DFT results

| formula | method | remark | periphery-diffusion hopping rate per path along the foot of the step at 25 °C [s⁻¹] | periphery-diffusion hopping rate per path along the foot of the step at 100 °C [s⁻¹] | periphery-diffusion hopping rate per path along the foot of the step at 250 °C [s⁻¹] | periphery-diffusion hopping rate per path along the foot of the step at 400 °C [s⁻¹] |
|---|---|---|---|---|---|---|
| Rh/Rh(111), single adatom at an A-type step with alternating Rh and Bi edge atoms | transition-state theory on PBEsol | the same calculation in r2SCAN+rVV10 missed its lab check on barriers; the adatom is metastable, as it's lower once it enters or rearranges the surface; the added element's arrangement is assumed | 26 | 4600 | 1.7e+06 | 4.3e+07 |
| isolated Ag atom adsorbed at the B-type ledge of Cu(111) (triangular microfacet geometry) | transition-state theory on PBEsol with r²SCAN+rVV10's prefactor | the same calculation in r2SCAN+rVV10 missed its lab check on barriers | 7.5e+06 | 8.9e+07 | 1.5e+09 | 7.1e+09 |
| Ir/Ir(111), single adatom at an A-type step with alternating Ir and Ru edge atoms | transition-state theory on r²SCAN+rVV10 with PBEsol's prefactor | this method missed its lab check on barriers; the slab's magnetism may be an artefact; the added element's arrangement is assumed | 1.1e-09 | 2.4e-05 | 2.2 | 1200 |
| single Ru adatom at an A step (with a square microfacet), with Zn in every third site of its edge, of Ru(0001) | transition-state theory on PBEsol | the same calculation in r2SCAN+rVV10 missed its lab check on barriers; the adatom is metastable, as it's lower once it enters or rearranges the surface; the added element's arrangement is assumed | 3.4e-17 | 2.8e-11 | 0.00016 | 0.86 |
| one adsorbed Mo atom at a step along the close-packed direction of Mo(110) with an alternating Mo–Al edge | transition-state theory on r²SCAN+rVV10 | this method missed its lab check on barriers; the adatom is metastable, as it's lower once it enters or rearranges the surface; the slab's magnetism may be an artefact; the added element's arrangement is assumed | 2.1 | 530 | 290000 | 9.8e+06 |